one Cr atom on free-standing pristine graphene, at 4% biaxial tension was studied in RPBE on r2SCAN+rVV10 geometries (remark: not checked against measurements; assumes that the spin changes freely), where its ΔE‡ for passage through the sheet, relative to the landing site equals 6.40 eV.

one Ir atom on free-standing monolayer h-BN with a single B vacancy whose 3 rim atoms are replaced by O was studied in HSE06+rVV10 on r2SCAN+rVV10 geometries (remark: not checked against measurements), where its ΔE‡ for passage through the sheet, relative to the landing site equals 1.78 eV.

Within RPBE on r2SCAN+rVV10 geometries, free-standing defect-free H-phase WSe2 monolayer with one Ir adatom, at 4% biaxial tensile strain (remark: not checked against measurements; a trap on the path costs more to leave) is found to have a ΔE‡ for passage through the sheet, relative to the landing site of 0.01 eV.

one Cu atom on suspended single-layer h-BN with a 21.8° tilt GB made of 5-7 rings, B-B bonded was studied in RPBE on r2SCAN+rVV10 geometries (remark: not checked against measurements), where its energy barrier for penetration through the sheet from above, measured from the landing site equals 3.29 eV and its out-of-plane diffusion barrier across the sheet from the bottom side, from the landing site equals 2.72 eV.

one Pd adatom on free-standing monolayer 1H-MoS2 with a 21.8° pentagon/heptagon tilt grain boundary (Mo-Mo bonded) was studied in HSE06+rVV10 on r2SCAN+rVV10 geometries (remark: not checked against measurements), where its ΔE‡ for passage through the sheet, relative to the landing site equals 1.96 eV.

Within RPBE on r2SCAN+rVV10 geometries, lone Cs atom on a substrate-free pristine 1T-TiS2 single layer (remark: not checked against measurements) is found to have a ΔE‡ for passage through the sheet, relative to the landing site of 7.32 eV.

Na single atom on pristine 1H-phase NbS2 monolayer, free-standing was studied in RPBE on rev-vdW-DF2 geometries (remark: not checked against measurements), where its ΔE‡ for passage through the sheet, relative to the landing site equals 5.56 eV.

Within HSE06+rVV10 on r2SCAN+rVV10 geometries, one Pd atom on a free-standing 1H-WSe2 monolayer with an Se tetravacancy, two adjacent sites vacant in both the top and bottom faces (remark: not checked against measurements; leaving the opening costs more) is found to have a ΔE‡ for passage through the sheet, relative to the landing site of 1.40 eV.